## sinoite (Si₂N₂O), B_Si-V_N complex
PBE0 results
remark: B_Si–v_N can rearrange into a lower defect
E(0/2−) - E_VBM: 5.72 eV

## WN₂ (tungsten nitride) in Fd3̄m, No. 227, Nᵢ
r2SCAN with HSE06 band edges results
remark: further charges may be stable
E(1+/0) - E_VBM: 0.76 eV
E_CBM - E(1+/0): 0.62 eV